| crystal | space group | method | plasma frequency [eV] | root mean square (RMS) electron velocity on the Fermi surface [×10⁵ m/s] | ρλ [×10⁻¹⁶ Ω m²] | ωp,min [eV] | max. plasma freq. [eV] | resistivity–mean free path product along the best axis [×10⁻¹⁶ Ω m²] |
|---|---|---|---|---|---|---|---|---|
| ScSbSe | P4/nmm | r²SCAN | 5.07 | 7.58 | 15.4 | 1.32 | 6.14 | 10.6 |
| Sc4Si2C | C2/m | r²SCAN | 2.48 | 3.16 | 27.6 | 2.02 | 2.98 | 20.2 |